Within r²SCAN+rVV10, the (1 0 1) surface plane of tetragonal MgGa$_2$SnAs$_4$ (space group I$\bar{4}$2m) (outermost layer Sn, subsurface As, from the bulk band edges) is found to have an electron affinity of 4.3 eV.